{"compound": "gas-phase EI fragmentation pathway ZrCl3(OCH2CF3) + e⁻ → ZrCl2(OCH2CF3) + Cl⁺ + 2e⁻", "method": "r2SCAN-D4//ωB97X-D3(BJ)", "remark": "not checked against measurements", "thermochemical threshold energy at 0 K [eV]": 18.03}
{"compound": "gas-phase DEA reaction GaFI + e⁻ → GaI⁻ + F", "method": "r2SCAN-D4//ωB97X-D3(BJ)", "remark": "not checked against measurements", "thermochemical threshold energy at 0 K [eV]": 2.85}
{"compound": "WF(NH2)⁺ + F + 2e⁻ channel in electron ionization of gaseous WF2(NH2)", "method": "CCSD(T)//ωB97X-D3(BJ)", "remark": "not checked against measurements; a ground state's spin is unsure", "thermochemical threshold energy at 0 K [eV]": 13.21}
{"compound": "gas-phase dissociative ionization e⁻ + ZrCl3(StBu) → ZrCl2(StBu) + Cl⁺ + 2 e⁻", "method": "r2SCAN-D4//ωB97X-D3(BJ)", "remark": "not checked against measurements", "thermochemical threshold energy at 0 K [eV]": 18.11}
{"compound": "AsI⁺ + I + 2e⁻ channel in electron ionization of gaseous AsI2", "method": "ωB97M-V//ωB97X-D3(BJ)", "remark": "not checked against measurements", "thermochemical threshold energy at 0 K [eV]": 10.30}
{"compound": "dissociative electron attachment to gas-phase ReCl5 yielding Cl⁻ and ReCl4", "method": "ωB97M-V//ωB97X-D3(BJ)", "remark": "not checked against measurements", "thermochemical threshold energy at 0 K [eV]": -1.04}
{"compound": "gas-phase ion-pair formation e⁻ + CoCl2(NHMe2) → CoCl2⁻ + HNMe2⁺ + e⁻", "method": "PBE0-D3(BJ)//ωB97X-D3(BJ)", "remark": "not checked against measurements", "thermochemical threshold energy at 0 K [eV]": 6.94}
{"compound": "gas-phase dissociative ionization e⁻ + CrO2H(OiPr) → CrO2H + OiPr⁺ (rearranged) + 2 e⁻", "method": "r2SCAN-D4//ωB97X-D3(BJ)", "remark": "not checked against measurements; the double hybrid and the other functionals disagree", "thermochemical threshold energy at 0 K [eV]": 9.62}
{"compound": "gas-phase dissociative ionization e⁻ + BF3(NCMe) → BF3⁺ + MeCN + 2 e⁻", "system": "NCMe: acetonitrile", "method": "PBE0-D3(BJ)//ωB97X-D3(BJ)", "remark": "not checked against measurements", "thermochemical threshold energy at 0 K [eV]": 15.40}
{"compound": "the gas-phase dissociative electron attachment e⁻ + PMe2(OtBu) → PMe(OtBu) + CH3⁻", "method": "ωB97M-V//ωB97X-D3(BJ)", "remark": "not checked against measurements", "thermochemical threshold energy at 0 K [eV]": 3.02}
{"compound": "gas-phase reaction e + P(SiH3) → P⁺ + SiH3 + 2e", "method": "r2SCAN-D4//ωB97X-D3(BJ)", "remark": "not checked against measurements", "thermochemical threshold energy at 0 K [eV]": 13.24}
{"compound": "PO⁺ + F + 2e⁻ channel in electron ionization of gaseous POF", "method": "CCSD(T)//ωB97X-D3(BJ)", "remark": "not checked against measurements", "thermochemical threshold energy at 0 K [eV]": 13.94}
{"compound": "the gas-phase dissociative electron attachment e⁻ + Ni(C2H4)(CO) → Ni(CO)⁻ + C2H4", "method": "CCSD(T)//ωB97X-D3(BJ)", "remark": "not checked against measurements; some of this molecule's thresholds have a large triples correction", "thermochemical threshold energy at 0 K [eV]": 1.00}
{"compound": "gas-phase dissociative electron attachment e⁻ + Al(CH2SiMe3)Cl2 → Al(CH2SiMe3)Cl + Cl⁻", "method": "B2GP-PLYP-D3(BJ)//ωB97X-D3(BJ)", "remark": "not checked against measurements", "thermochemical threshold energy at 0 K [eV]": 1.53}
{"compound": "gas-phase EI fragmentation pathway ZrCl4(OH2) + e⁻ → ZrCl3(OH2) + Cl⁺ + 2e⁻", "method": "B2GP-PLYP-D3(BJ)//ωB97X-D3(BJ)", "remark": "not checked against measurements", "thermochemical threshold energy at 0 K [eV]": 17.70}
{"compound": "gas-phase EI fragmentation pathway AlCl3(PH3) + e⁻ → AlCl2(PH3) + Cl⁺ + 2e⁻", "method": "CCSD(T)//ωB97X-D3(BJ)", "remark": "not checked against measurements", "thermochemical threshold energy at 0 K [eV]": 18.11}
{"compound": "gas-phase dissociative ionization e⁻ + InMe(nPr) → In(nPr) + CH3⁺ + 2 e⁻", "method": "ωB97M-V//ωB97X-D3(BJ)", "remark": "not checked against measurements", "thermochemical threshold energy at 0 K [eV]": 10.92}
{"compound": "Sb–Cl bond cleavage on electron attachment to gas-phase SbCl giving Cl⁻ and neutral Sb", "method": "ωB97M-V//ωB97X-D3(BJ)", "remark": "not checked against measurements", "thermochemical threshold energy at 0 K [eV]": -0.43}
{"compound": "gas-phase EI fragmentation pathway (CF3)2CHOH + e⁻ → CF3CH(CF2)OH + F⁺ + 2e⁻", "system": "parent molecule: hexafluoroisopropanol", "method": "CCSD(T)//ωB97X-D3(BJ)", "thermochemical threshold energy at 0 K [eV]": 22.67}
{"compound": "dissociative electron attachment to gas-phase IrF2Cl yielding Cl⁻ and IrF2", "method": "B2GP-PLYP-D3(BJ)//ωB97X-D3(BJ)", "remark": "not checked against measurements", "thermochemical threshold energy at 0 K [eV]": -1.00}
{"compound": "the gas-phase dissociative electron attachment e⁻ + Sn(SH)3 → Sn(SH)2⁻ + SH", "method": "B2GP-PLYP-D3(BJ)//ωB97X-D3(BJ)", "remark": "not checked against measurements", "thermochemical threshold energy at 0 K [eV]": 0.08}
{"compound": "gas-phase dissociative electron attachment e⁻ + MoO2(NMe2) → MoO(NMe2) + O⁻", "method": "B2GP-PLYP-D3(BJ)//ωB97X-D3(BJ)", "remark": "not checked against measurements", "thermochemical threshold energy at 0 K [eV]": 5.51}
{"compound": "the gas-phase dissociative ionization e⁻ + NiClBr → NiCl⁺ + Br + 2 e⁻", "method": "B2GP-PLYP-D3(BJ)//ωB97X-D3(BJ)", "remark": "not checked against measurements", "thermochemical threshold energy at 0 K [eV]": 12.43}
{"compound": "gas-phase dissociative ionization e⁻ + Ta(NtBu)(NEt2) → Ta(NtBu)⁺ + NEt2 + 2 e⁻", "method": "PBE0-D3(BJ)//ωB97X-D3(BJ)", "remark": "not checked against measurements; a ground state's spin is unsure", "thermochemical threshold energy at 0 K [eV]": 10.44}